Simulation summary

PdHgAs(100) in I4/mmm
functional: PBEsol
vacuum work function: 4.79 eV

CaAlO(BO3) in C2/c
functional: r²SCAN
remark: without LO-TO splitting
top zone-centre optical mode: 1386 cm^-1

copper titanate (CuTiO3) in P-1
functional: HSEsol
calculated lowest direct bandgap: 3.52 eV
density: 5.19 g/cm3
energy relative to the most stable decomposition products: 28 meV atom⁻¹

magnesium hexafluorogermanate (MgGeF6) in R-3
functional: DD-r2SCANH with spin-orbit coupling
offset of the lowest direct gap above the band gap computed with DD-r²SCANH: 0.00 eV

TiNbN2 in P63/mmc
functional: PBEsol
modulus of rigidity: 179 GPa
modulus of elasticity: 452 GPa

Pt4Ge3Sb2Te3(001) in P1
functional: r2SCAN+rVV10
surface formation energy: 1.07 J/m2

Ag2MgF8 in P4/mcc
functional: HSE06
calculated lowest direct bandgap: 3.21 eV

MgBi2 in Cmcm
functional: a learned potential
relative energy of the lowest competing CSP structure (this crystal = 0, both MLIP-relaxed): -54 meV atom⁻¹

rutile tin dioxide in P42/mnm, temperature: 300
functional: HSE06
BTE-predicted c-direction phonon thermal conductivity κ_ph at 300 K in HSE06: 61.29 W/(m K)
expt.: thermal conductivity = 51.4 W/(m K) (tetragonal, single crystal, along c, 298 K, laser flash)

stannite Cu2ZnGeTe4, temperature: 300, bands: hse06, doping: 20
functional: Boltzmann transport at a constant relaxation time (r2SCAN's bands fitted to HSE06's, with spin-orbit coupling)
Seebeck coefficient at 300 K and a hole concentration of 10²⁰ cm⁻³ in the constant relaxation time approximation: 79 uV/K
inertial (conductivity) effective mass at 300 K with 10²⁰ holes/cm³: 0.43 m_e
p-type Fermi surface complexity factor N_v*K* at 10²⁰ cm⁻³ and 300 K: 1.6
p-type power factor maximised over carrier concentration at 300 K for a 10 fs scattering time: 4.3 μW/(cm K²)
best-axis power factor S²σ at optimal hole doping at 300 K for a relaxation time of 10 fs: 4.8 μW/(cm K²)
p-type power factor anisotropy at 300 K (best-axis peak over worst-axis value at the same doping): 1.2

Tm2CuFeO6 in P21/c
functional: r2SCAN+U with independent particles and r2SCAN+U's gap
polarization anisotropy of the absorption onset: 0.33 eV
ε_∞ (IPA): 11.84
abs. coeff. (589 nm): 8.53 per μm
theoretical maximum solar cell efficiency for a film 50 nm thick: 4.9 %

Li13Cr3Mn2Si10HF10 in P4mm
functional: r²SCAN
density: 3.55 g/cm3
energy relative to the most stable decomposition products: 40 meV atom⁻¹
cohesive energy (E_coh): 4.17 eV per atom

KOsCl6 in R-3
functional: r2SCAN+rVV10
modulus of rigidity: 10 GPa
modulus of elasticity: 25 GPa

CsLiGa2S2Br4 in P1
functional: HSE06
calculated lowest direct bandgap: 4.47 eV
calculated electronic band gap E_g with SOC included: 4.34 eV
density: 3.51 g/cm3
energy relative to the most stable decomposition products: 36 meV atom⁻¹

CoNiGa8 in I4/mmm
functional: r²SCAN
net magnetic moment μ: 0.00 μ_B/atom

BaBi2 in I4/mmm
functional: r²SCAN
median-to-maximum ratio of the plasma frequencies along the three principal axes: 1
solar absorptance α_s (flat surface): 33 %
light transmittance τ_v of a layer of thickness 10 nm under daylight illumination: 68 %
−ε_1/ε_2 at 633 nm: 2.17
reflectance at 633 nm: 69 %
difference in %R between polarizations (λ = 633 nm): 62 points

Ag2BiNi2(AsO4)3 in I41/acd
functional: r2SCAN+U
bulk modulus K: 124 GPa

RbGa3S5 in P21/c
functional: r2SCAN+rVV10
calculated VBM–CBM gap: 3.29 eV

3R-tantalum disulfide in R3m
functional: r2SCAN, with independent particles
optical constant k of the film at 365 nm: 0.87
optical constant n of the film at a wavelength of 365 nm: 3.44

Gd3ScO6 in Cmc21
functional: r²SCAN
atomic volume: 14.1 Å3/atom

YCuTe2 in P3m1
functional: HSE06
calculated lowest direct bandgap: 2.20 eV
density: 5.94 g/cm3
energy relative to the most stable decomposition products: 19 meV atom⁻¹

FeGaRh2O6 in R3
functional: r2SCAN+U
calculated E_P at the smallest direct gap: 0.04 eV
calculated energy of the absorption threshold above the fundamental gap: 0.04 eV
birefringence value (Δn) at λ = 589 nm: 0.325
refractive index at 589 nm: 3.58

Sc3AlH in Pm-3m, (111) surface
functional: r²SCAN
vacuum work function: 3.80 eV

NaPb2LaSnSe5 in P1
functional: r²SCAN
net magnetic moment μ: 0.00 μ_B/atom

LaWB4 in Pbam
functional: r²SCAN
remark: without LO-TO splitting
top zone-centre optical mode: 849 cm^-1

Ti2Cu2B3 in Cmcm
functional: r²SCAN
atomic volume: 10.0 Å3/atom

BaN4 in Pnma
functional: r2SCAN, from the optical spectrum
free-carrier plasma energy: 2.02 eV

SnMo2O8 in P21/c
functional: vdW-DF3-opt2
calculated VBM–CBM gap: 1.57 eV

1T-VCl2 in P-3m1
functional: HSE06+D3
calculated VBM–CBM gap: 4.31 eV

clinopyroxene zinc metasilicate
functional: r²SCAN
a-axis lattice thermal conductivity at 300 K (r2SCAN, phonon BTE): 2.21 W/(m K)
b-axis lattice thermal conductivity at 300 K from the Boltzmann transport equation with r2SCAN: 2.19 W/(m K)
lattice thermal conductivity along [001] at 300 K obtained by solving the BTE with r2SCAN force constants: 4.92 W/(m K)
MFP below which phonons contribute 50% of κ_lat at 300 K (r²SCAN, BTE): 6.8 nm
κ_L (avg., isotopically pure, 300 K, r2SCAN-BTE): 3.34 W/(m K)
r2SCAN BTE 4ph share of heat-carrying phonon scattering at T = 300 K: 17.3 %

MgZrH4 in R-3m, spin-orbit: if heavy
functional: r²SCAN
line resistivity at 8 nm linewidth and 300 K (square cross-section, r2SCAN with any spin-orbit coupling correction): 23.1 uOhm cm

alpha-bismuth oxide in P21/c
functional: r2SCANh
remark: without LO-TO splitting
top zone-centre optical mode: 563 cm^-1